formula & symmetry & case & theory & ω at 50% κ_ph accumulation (100 nm grains) [1/cm] & ω at 90% κ_ph accumulation (100 nm grains) [1/cm] \\
\hline
hexagonal WMoTe2S2 & No. 187 & T = 300 K & r²SCAN+rVV10 & 90 & 134 \\
orthorhombic lead hafnate (PbHfO3) & No. 55 & T = 300 K & r2SCAN & 117 & 330 \\
2H-gallium(II) sulfide & - & T = 600 K & r²SCAN+rVV10 & 83 & 139 \\
GaF3 & R-3c & at 600 K & r2SCAN & 93 & 314 \\
monoclinic Pr2Te4O11 & No. 15 & T = 600 K & r2SCAN & 43 & 221 \\
Zn2Sn3O8 & C2/m & at 300 K & r2SCAN & 80 & 197 \\
triclinic MgCrV(PO4)2F2 & No. 2 & T = 600 K & r²SCAN+U & 118 & 383 \\
BaMnAsO6 & P312 & at 600 K & r²SCAN+U & 66 & 192 \\
orthorhombic cadmium zinc oxide (CdZn3O4) & No. 31 & T = 300 K & r2SCAN & 83 & 183 \\
cubic thulium magnesium selenide (Tm2MgSe4) & No. 227 & T = 600 K & r²SCAN+rVV10 & 40 & 106 \\
hexagonal Gd3WO6Cl3 & No. 176 & T = 600 K & r2SCAN & 51 & 455 \\
orthorhombic bismuth gold oxide (BiAuO3) & No. 57 & T = 300 K & r2SCAN & 52 & 307 \\